DFT results

Ga3N2P (P63mc), C_N defect (site 1 of 2), 8.33% C by LDA -> density of states within about 0.4 eV of the Fermi level 0.064 states/eV per atom
GaNb4Se8 (F-43m), Ga_i (q = 0) defect, 26-atom cell by LAK -> density of states within about 0.4 eV of the Fermi level 0.313 states/eV per atom
LuN (I4/mmm), Hf_Lu defect, under -0.8% of biaxial strain in the (001) plane, 25% Hf by PBEsol (remark: doubtful) -> density of states within about 0.4 eV of the Fermi level 0.138 states/eV per atom
IrCoCu2Al4 (P4mm), Ge_Al defect (next to 4 Cu and 4 Ir), 12.5% Ge by PBE -> density of states within about 0.4 eV of the Fermi level 0.332 states/eV per atom, spin polarisation near the Fermi level 0.86 %, net spin moment of the cell 1.073 μB, largest spin moment on one atom 0.620 μB
face-centered cubic Rh, Ag_Rh defect, 1 in 27 by PBEsol -> density of states within about 0.4 eV of the Fermi level 1.404 states/eV per atom
Hf3AlN (Cmcm), O substituting for N, 1 in 6 by PBEsol -> density of states within about 0.4 eV of the Fermi level 0.487 states/eV per atom
Ti5Ni2PdSi8 (Pm) by WC -> density of states within about 0.4 eV of the Fermi level 0.453 states/eV per atom
NbWMo2S8 (Pmm2), W_Mo (q = 0) defect (site 2 of 2), 24-atom cell by GFN1-xTB (tight binding) -> density of states within about 0.4 eV of the Fermi level 0.293 states/eV per atom
ordered NbWS1.5Se2.5 (P3m1), Cl_Se defect (site 3 of 5), 6.67% Cl by PBE+D3(BJ) (remark: doubtful) -> density of states within about 0.4 eV of the Fermi level 0.337 states/eV per atom
KMo2AgC2 (P-6m2), neutral C vacancy, 24-atom cell by PBE -> density of states within about 0.4 eV of the Fermi level 0.674 states/eV per atom
ordered Hf0.75Ti0.25N (P-1), Zr_Hf defect (site 2 of 2), under +1.5% of biaxial strain in the (010) plane ({110} on the underlying cubic axes), 1 in 12 by PBE -> density of states within about 0.4 eV of the Fermi level 0.383 states/eV per atom
Hf3SSe4Te (P3m1) by vdW-DF-cx -> density of states within about 0.4 eV of the Fermi level 0.140 states/eV per atom
RuCoAl2 (Fm-3m) by PBEsol (remark: doubtful) -> density of states within about 0.4 eV of the Fermi level 0.515 states/eV per atom
ordered Hf0.5Ti0.5S0.5Se1.5 (P3m1), Sb_Se defect (site 3 of 3), 1 in 12 by optB88-vdW -> density of states within about 0.4 eV of the Fermi level 0.309 states/eV per atom
W2Cr2CN (P4mm) by PBE -> density of states within about 0.4 eV of the Fermi level 0.470 states/eV per atom
NbSi3C4 (P3m1) by LAK -> density of states within about 0.4 eV of the Fermi level 0.272 states/eV per atom
CoAuAl3 (P3m1) by PBEsol -> density of states within about 0.4 eV of the Fermi level 0.266 states/eV per atom
KIn2Ga2 (I4/mmm) by PBEsol -> density of states within about 0.4 eV of the Fermi level 0.304 states/eV per atom
Re2C (P63/mmc), Ag_Re defect, 1 in 16 by PBEsol -> density of states within about 0.4 eV of the Fermi level 0.363 states/eV per atom
TaMoS3Se (P3m1), Bi_S defect (site 1 of 3), 1 in 12 by r2SCAN+D3(BJ) -> density of states within about 0.4 eV of the Fermi level 0.266 states/eV per atom
ordered W0.75Mo0.25Ge0.25Si1.75 (Pmm2) by r2SCAN -> density of states within about 0.4 eV of the Fermi level 0.112 states/eV per atom
Sn3Si4 (R3m), Al substituting for Si (site 1 of 8), 4.17% Al by vdW-DF-cx -> density of states within about 0.4 eV of the Fermi level 0.178 states/eV per atom
TiMoTe4 (P-6m2), Bi_Te defect (next to 3 Mo), 1 in 16 by rev-vdW-DF2 -> density of states within about 0.4 eV of the Fermi level 0.598 states/eV per atom
Co2NiSi6 (P-3m1), Ni_Si (q = 0) defect (next to 1 Co and 3 Ni), 36-atom cell by PW91 -> density of states within about 0.4 eV of the Fermi level 0.359 states/eV per atom
GdScFe4 (F-43m), Zr_Sc defect, 1 in 4 by PBEsol (remark: not the ground state) -> density of states within about 0.4 eV of the Fermi level 1.040 states/eV per atom, spin polarisation near the Fermi level -19.46 %, net spin moment of the cell 50.96 μB, largest spin moment on one atom 6.646 μB
HfZrTiN3 (Imm2) by r2SCAN -> density of states within about 0.4 eV of the Fermi level 0.395 states/eV per atom
AgCu4Al5 (C2/m), Va_Cu (q = 0) defect (11-fold site), 30-atom cell by PBE -> density of states within about 0.4 eV of the Fermi level 0.225 states/eV per atom
TaWS2Se2 (P3m1), neutral W vacancy, 24-atom cell by r2SCAN -> density of states within about 0.4 eV of the Fermi level 0.622 states/eV per atom
ScAl2As3 (P-6m2), Pb_Al defect, 12.5% Pb by optB88-vdW -> density of states within about 0.4 eV of the Fermi level 0.340 states/eV per atom
CoNiCu (P3m1), neutral Cu-on-Co antisite, 27-atom cell by LDA -> density of states within about 0.4 eV of the Fermi level 1.067 states/eV per atom, spin polarisation near the Fermi level -52.93 %, net spin moment of the cell 16.02 μB, largest spin moment on one atom 1.448 μB
LiMoN2 (Cm), under +2% of biaxial strain in the (10-10) plane (on the ordered crystal's own axes) by AM05 (remark: doubtful) -> density of states within about 0.4 eV of the Fermi level 0.526 states/eV per atom
CaCu5-type YCu5 by r2SCAN -> density of states within about 0.4 eV of the Fermi level 0.488 states/eV per atom